Calculated properties

WSeTe (P-3m1, #164), 2D sheet, 2 monolayers | r2SCAN+D3(BJ) (remark: doubtful) | E_vac − E_VBM 5.50 eV
BeZnO2 (I-42d), (110) surface, 4.6 Å film | DFT-PBE | mean nearest-neighbour (NN) spacing 1.652 angstrom | extent of the slab's atomic coordinates along the surface normal 3.364 angstrom | minimum atomic pair distance r_min 1.538 angstrom